formula  system  theory  remark  result
low-density a-InGaZnO$_4$ (ρ = 5.24 g/cm³)  O atom (bonded to 2 In and 1 Zn; 3.95 Å from the defect) at interstitial H (charge +1; as a hydroxyl; nearest metals Zn at 2.4 Å, Zn at 2.5 Å, In at 2.7 Å, Ga at 3.5 Å and In at 3.6 Å)  r²SCAN  such values missed their lab check; a learned potential made the glass  nuclear quadrupole coupling constant C_Q of ¹⁷O 3.77 MHz; asymmetry parameter η of the electric field gradient tensor 0.42
a-Ga-Zn-O (cation ratio Ga:Zn = 1:2)  O atom (bonded to 1 Ga and 2 Zn at 1.81 to 1.97 Å), no defects, quench #1  HSE06 on r2SCAN geometries  such values missed their lab check; a learned potential made the glass; the sign means little, as η is near 1  nuclear quadrupole coupling constant C_Q of ¹⁷O 4.49 MHz